compound	space group	method	remark	bulk modulus B_0 [GPa]
rhombohedral NaPt2S3	R-3m	PET-OMAD-S+D3(BJ) (machine-learned potential)	-	51
monoclinic YInGaAlN4	Pm	DFT (PBEsol)	-	143
tetragonal Zr8FeNiCo2	P422	EAM (force field)	doubtful: it relaxed to a cell whose proportions differ from the given one's by over 8%	128
BaCa3Zn2	P4mm	r2SCAN meta-GGA	-	23
cubic NiGaP	F-43m	DFT-LDA	-	153
monoclinic In2Ga2Sb3As	C2	DFT (PBEsol)	-	50
orthorhombic Ba2Cd6BiSb	Amm2	DFT (PBEsol)	-	42
HfAgZn2	Fm-3m	PBEsol+SOC	-	123
Ba3Ti2SnO9	P-3m1	PET-OMAD-S (machine-learned potential)	-	161
cubic AlNbO4	F-43m	DFT (PBEsol)	-	96
orthorhombic La2PdGa	Amm2	r2SCAN meta-GGA	-	59
ZrInAl2	P4/mmm	HSE06 hybrid DFT	-	98